{"compound": "the aqueous conversion of [Sn(C6H5O2)(H2O)2]⁺ (distorted seesaw, singlet, ligand bound by 1 phenolic O and 1 phenolic OH, protonated at coordinated phenolic O) to [Sn(C6H5O2)(H2O)3]⁺ (seesaw, singlet, ligand bound by 1 phenolic O, protonated at phenolic O)", "system": "balanced by liquid water; ligand, in any protonation state: catecholate", "method": "PBE0-D3(BJ)/SMD//B3LYP-D4 with no outer waters", "remark": "not checked against measurements", "standard-state Gibbs free energy change (25 °C) [kJ/mol]": 18.5}
{"compound": "aqueous conversion of [Ge(C2H4O2)(OH)(H2O)]⁺ (distorted trigonal pyramidal, singlet, ligand bound by 1 carboxyl O, protonated at carboxyl O) to [Ge(C2H4O2)(OH)(H2O)2]⁺ (seesaw, singlet, ligand bound by 1 carboxyl O, protonated at carboxyl O)", "system": "balanced by liquid water; ligand, in any protonation state: acetate", "method": "LC-ωPBE-D3(BJ)/SMD//B3LYP-D4 with no outer waters", "remark": "not checked against measurements", "standard-state Gibbs free energy change (25 °C) [kJ/mol]": 16.3}